{"formula": "oxidative addition reaction Ir(acac)(g) + CH₃CH₂I(g) → Ir(C₂H₅)(acac)I(g)", "case": "acac: acetylacetonate", "xc": "ωB97X-D3(BJ)", "reaction entropy at 298 K and 1 bar [J/(mol K)]": -183.2, "zero-point contribution to the reaction enthalpy [kJ/mol]": 1.5}
{"formula": "ligand redistribution NbI₅(g) + AlCl₃(g) → NbClI₄(g) + AlCl₂I(g)", "xc": "ωB97X-D3(BJ)", "reaction entropy at 298 K and 1 bar [J/(mol K)]": 17.3, "zero-point contribution to the reaction enthalpy [kJ/mol]": 0.1}
{"formula": "the gas-phase abstraction Ru(chd)(CO)3 + Cl → Ru(cyclo[CH2CHCHCHCHCH])(CO)3 + HCl", "case": "chd: 1,3-cyclohexadiene", "xc": "ωB97X-D3(BJ)", "reaction entropy at 298 K and 1 bar [J/(mol K)]": 43.3, "zero-point contribution to the reaction enthalpy [kJ/mol]": -19.4}
{"formula": "gas-phase ligand exchange Ir(acac)(CO)2 + AlI3 → IrI(CO)2 + Al(acac)I2", "case": "acac: acetylacetonate", "xc": "ωB97X-D3(BJ)", "reaction entropy at 298 K and 1 bar [J/(mol K)]": 22.7, "zero-point contribution to the reaction enthalpy [kJ/mol]": -1.2}
{"formula": "insertion reaction WOF₄ + SiH₂ → WO(SiH₂F)F₃ in the gas phase", "xc": "ωB97X-D3(BJ)", "reaction entropy at 298 K and 1 bar [J/(mol K)]": -133.7, "zero-point contribution to the reaction enthalpy [kJ/mol]": 16.1}
{"formula": "addition reaction MoO₂Br₂ + SiH₄ → MoO(SiH₃)(OH)Br₂ in the gas phase", "xc": "ωB97X-D3(BJ)", "reaction entropy at 298 K and 1 bar [J/(mol K)]": -134.8, "zero-point contribution to the reaction enthalpy [kJ/mol]": 13.8}
{"formula": "vapor-phase conversion of RhCl(CO)₂ into RhH₂Cl(CO)₂ via H₂ oxidative addition", "xc": "ωB97X-D3(BJ)", "remark": "a species has a lower, rearranged form", "reaction entropy at 298 K and 1 bar [J/(mol K)]": -119.1, "zero-point contribution to the reaction enthalpy [kJ/mol]": 13.8}
{"formula": "gas-phase reaction Al(CH3CH(CH3)O)(CH3)2 + Si(NH2)4 → Al(CH3CH(CH3)O)(CH3)(NH2) + Si(CH3)(NH2)3", "case": "second reactant: a molecular model of an amino group; surface modeled: silicon nitride", "xc": "ωB97X-D3(BJ)", "remark": "the pair has a much lower bound form, so the molecule may stay on the site instead", "reaction entropy at 298 K and 1 bar [J/(mol K)]": -1.7, "zero-point contribution to the reaction enthalpy [kJ/mol]": 0.3}
{"formula": "gas-phase reaction MoOCl4 + Si(OSiH3)3 → MoCl4 + Si(O)(OSiH3)3", "case": "second reactant: a molecular model of an E′ centre, which is a threefold Si with an unpaired electron; surface modeled: silica", "xc": "ωB97X-D3(BJ)", "remark": "the pair has a much lower bound form, so the molecule may stay on the site instead", "reaction entropy at 298 K and 1 bar [J/(mol K)]": 20.8, "zero-point contribution to the reaction enthalpy [kJ/mol]": -1.0}
{"formula": "the gas-phase oxidative addition RuCl2(CO)2 + H2 → RuH2Cl2(CO)2", "xc": "ωB97X-D3(BJ)", "remark": "a species has a lower, rearranged form", "reaction entropy at 298 K and 1 bar [J/(mol K)]": -118.6, "zero-point contribution to the reaction enthalpy [kJ/mol]": 16.3}
{"formula": "addition reaction WOCl₄ + SiH₄ → W(SiH₃)(OH)Cl₄ in the gas phase", "xc": "ωB97X-D3(BJ)", "remark": "a species has a lower, rearranged form", "reaction entropy at 298 K and 1 bar [J/(mol K)]": -141.9, "zero-point contribution to the reaction enthalpy [kJ/mol]": 16.1}
{"formula": "the gas-phase oxidative addition Pt(CH3)2(CO)2 + SiH4 → PtH(SiH3)(CH3)2(CO)2", "xc": "ωB97X-D3(BJ)", "reaction entropy at 298 K and 1 bar [J/(mol K)]": -145.1, "zero-point contribution to the reaction enthalpy [kJ/mol]": 9.2}
{"formula": "gas-phase ligand exchange Ru(EtCp)2 + AlH3 → RuH(EtCp) + AlH2(EtCp)", "xc": "ωB97X-D3(BJ)", "reaction entropy at 298 K and 1 bar [J/(mol K)]": 71.8, "zero-point contribution to the reaction enthalpy [kJ/mol]": -0.5}
{"formula": "the gas-phase abstraction WCl5 + CH3 → WCl4 + CH3Cl", "xc": "ωB97X-D3(BJ)", "reaction entropy at 298 K and 1 bar [J/(mol K)]": 12.3, "zero-point contribution to the reaction enthalpy [kJ/mol]": 17.1}
{"formula": "gas-phase oxidative addition Pt(CH3)2(cod) + CH4 → PtH(CH3)3(cod)", "case": "cod: 1,5-cyclooctadiene", "xc": "ωB97X-D3(BJ)", "remark": "the path may end in a higher isomer of the product", "reaction entropy at 298 K and 1 bar [J/(mol K)]": -153.4, "zero-point contribution to the reaction enthalpy [kJ/mol]": 10.3}
{"formula": "insertion reaction IrF₆ + SiCl₂ → Ir(SiCl₂F)F₅ in the gas phase", "xc": "ωB97X-D3(BJ)", "remark": "a species has a lower, rearranged form", "reaction entropy at 298 K and 1 bar [J/(mol K)]": -136.9, "zero-point contribution to the reaction enthalpy [kJ/mol]": 3.6}